First-principles data

r²SCAN gives In₅P₃Te₃ (Pc) a shear modulus of 23 GPa and a Young's modulus of 59 GPa.
r²SCAN gives CuBeGaSe₃ (copper beryllium gallium selenide) (Cc) a formation energy of -0.67 eV per atom.
HSE06 predicts that Y₄C₂F (Imma) has a formation energy of -1.11 eV per atom.
PBEsol gives PrSbTe (P4/nmm) a density of 7.38 g/cm³, an energy above competing phases of -109 meV/atom and a states at Fermi level of 0.23 per eV per atom.
HSE06 predicts that Fe3Si2O8 (P21/c) has a computed band gap of 1.41 eV.
r²SCAN predicts that Cd5ZnO6 (C2/m) has a net magnetic moment of 0.00 μB per atom.
Boltzmann equation in r2SCAN predicts that Ba4Nb2O9 (P-6) (temperature: 300) has a mean lattice thermal conductivity at 300 K by the Boltzmann equation in r2SCAN of 1.31 W/(m K), a lattice thermal conductivity in r2SCAN at 300 K in the worst direction of 1.31 W/(m K), a ratio of the lattice thermal conductivity in r2SCAN at 300 K in the best direction to that in the worst of 1, a mean width of the phonons, as a share of their frequency, in r2SCAN at 300 K of 4.7 % and a share of the lattice thermal conductivity that is tunnelling between modes at 300 K by the Boltzmann equation in r2SCAN of 31.85 %.
r2SCAN+rVV10 gives Bi₄Te₅S (R-3m) a density of 7.44 g/cm³, an energy above competing phases of 3 meV/atom and a cohesive energy of 2.85 eV/atom.
strained cells' stresses (r2SCAN+rVV10) gives MgZn₃Te₄ (magnesium zinc telluride) (I-42m) a longitudinal modulus, as AMSET was given it of 76 GPa.
Meep, on r2SCAN with the gap of HSE06 gives Mn4Nb2O9 (P-3c1) a wire-grid extinction ratio at 248 nm of 9.9 dB and a wire-grid transmittance at 248 nm of 64 %.
r²SCAN gives EuGd₃S₄ (europium gadolinium sulfide) (Pmmm) a volume of 22.5 Å³ per atom.
r²SCAN predicts that Sc₆Sb₅S (C2/m) has a product of λ and the phonons' mean square energy in r2SCAN of 79 meV² and a logarithmic mean energy of the phonons that couple in r2SCAN of 19.6 meV.
phonons at Γ and the response to a field (r2SCAN) gives K2PtO2 (Immm) a static permittivity, as AMSET was given it of 7.9 and a polar phonon's effective energy of 33 meV.
r2SCAN+rVV10 gives Ba₃OTe (Pm-3m) a shear modulus of 23 GPa and a Young's modulus of 58 GPa.
r2SCAN, from the optical spectrum gives the Ta-W compound Ta₃W₅ (Im-3m) a plasma energy of the free electrons of 7.30 eV.
G₀W₀@r2SCAN predicts that PbMo₆S₈ (lead molybdenum sulfide) (R-3) has a narrowing of the bands at the Fermi level by G0W0 from r2SCAN of 0.00 %, an occupied bandwidth by G0W0 from r2SCAN of 6.23 eV and a quasiparticle weight Z at the Fermi level by G0W0 from r2SCAN of 0.662.